| compound | space group | case | functional | result |
|---|---|---|---|---|
| Zn2CdHgS3Se | Amm2, #38 | under biaxial strain of +2.25% in the (100) plane | PET-OMat-S (machine-learned potential) | elastic strain energy 7.714 meV/atom; mean in-plane stress (negative in compression) 2.223 GPa |
| 2H-SiC | P6_3mc, #186 | +2.4% strain applied along the [1-100] axis | GFN1-xTB (tight binding) | elastic strain energy 6.999 meV/atom; uniaxial stress (tension positive) 8.262 GPa |
| CsRbLiInH6 | P3m1 | +1.6% biaxial strain in the (0001) plane | PET-MAD-S 1.6 (machine-learned potential) | elastic strain energy 1.184 meV/atom; mean in-plane stress (negative in compression) 0.663 GPa |
| SiTe | Cmc21 | -2% biaxial strain in the (010) plane | rVV10 | elastic strain energy 6.514 meV/atom; mean in-plane stress (negative in compression) -1.794 GPa |
| Sr4ZnIn | P4/mmm, #123 | -2.4% strain applied along the [001] axis | SevenNet-0 (machine-learned potential) | elastic strain energy 1.636 meV/atom; uniaxial stress (tension positive) -0.553 GPa |
| ZnGeO3 | Amm2 | +3% uniaxial strain along [010] | rigid-ion Morse (force field) | elastic strain energy 7.557 meV/atom; uniaxial stress (tension positive) 5.799 GPa |
| AlN | Fm-3m | +1% biaxial strain in the (001) plane | PET-OMat-S (machine-learned potential) | elastic strain energy 2.107 meV/atom; mean in-plane stress (negative in compression) 3.924 GPa |
| monoclinic Cu2SnS3 | - | +0.5% strain applied along the [001] axis | PBEsol | elastic strain energy 0.121 meV/atom; uniaxial stress (tension positive) 0.397 GPa |
| Cd2HgS2Te | Imm2, #44 | under biaxial strain of -1.5% in the (010) plane | LDA | elastic strain energy 3.237 meV/atom; mean in-plane stress (negative in compression) -1.262 GPa |
| chalcopyrite GaAlN2 | - | under biaxial strain of +1.6% in the (100) plane | PBEsol | elastic strain energy 4.168 meV/atom; mean in-plane stress (negative in compression) 3.975 GPa |
| Cd2GeSe4 | I-42m, #121 | under biaxial strain of +2.4% in the (001) plane, other dimensions fixed | LDA | elastic strain energy 5.557 meV/atom; mean in-plane stress (negative in compression) 1.460 GPa |
| Cu2GaBS4 | I-4, #82 | +3% strain applied along the [100] axis | rev-vdW-DF2 | elastic strain energy 3.667 meV/atom; uniaxial stress (tension positive) 2.459 GPa |